Computed values

Calculations on YCuBC (P4/nmm, tetragonal) with vdW-DF-cx yield a calculated E_gap of 0.00 eV.

Calculations on CuAgCdSnSTe₃ (P1, triclinic) with DFT (PBEsol) yield a volume of 28.6 Å³/atom.

With WC, we obtain for Au₄SnSb (P4mm, tetragonal) a mean density of states in a window of roughly ±0.4 eV centred on EF of 0.319 states/eV per atom.

Calculations on Ti₄ZrN₄ (I4/m, tetragonal) with MACE-MPA-0 (machine-learned potential) yield a volume of 11.2 Å³/atom.

With DFT (PBEsol), we obtain for Ta₃NbRh₄In₂ (Amm2, orthorhombic) (under biaxial strain of +1.6% in the (010) plane, other dimensions fixed) a mean density of states in a window of roughly ±0.2 eV centred on EF of 0.813 states/eV per atom, an energy relative to the unstrained structure of 10.11 meV per atom and a mean in-plane normal stress in the tension-positive convention of 5.884 GPa.

With MS-B86bl, we obtain for Cu₂Ga₂SeTe₃ (C2, monoclinic) a volume of 26.1 Å³/atom.

With r2SCAN+D3(BJ), we obtain for Be2TeO (P-4m2) (remark: doubtful: it includes the strain energy of another functional's geometry) a mixing enthalpy with respect to F-43m BeTe and F-43m BeO of 733.6 meV per atom.

With DFT-LDA, we obtain for Ca2AuO2Br (R-3m) (-4.5% biaxial strain in the (0001) plane, other dimensions held) an energy relative to the unstrained structure of 44.54 meV per atom and a mean in-plane normal stress in the tension-positive convention of -9.384 GPa.

Calculations on HgZn₃SeS₃ (Pmm2, orthorhombic) with HSE06 hybrid DFT yield a crystallographic density Dx of 5.367 g/cc, an average nearest-neighbor distance of 2.386 angstrom, a lattice parameter along the a axis of 3.958 angstrom, a cell length b of 7.931 angstrom, a cell length c of 5.636 angstrom and a mean nearest-neighbour (NN) distance of sulfur for a coordination number of 4 of 2.422 angstrom.

With DD-RSH-CAM, we obtain for MgY₄Se₇ (Cm, monoclinic) (+1% axial strain in the [010] direction) a calculated E_gap of 1.69 eV.

Calculations on CsAlSe₂ (Ama2, orthorhombic) (same cell size and shape as CsAlTe₂) with r2SCAN meta-GGA yield a calculated E_gap of 2.87 eV.

Calculations on TiSi2 (Cmcm) (on the lattice of ZrSi2) with DFT (PBEsol) yield a mean density of states in a window of roughly ±0.2 eV centred on EF of 0.329 states/eV per atom, an isotropically averaged Drude plasma energy of 2.853 eV and a product of resistivity and electron mean free path, averaged over directions of 25.78 10⁻¹⁶ Ω m². Measurements on unstrained TiSi2 (Fddd) find a plasma energy of 4.2 eV (optical).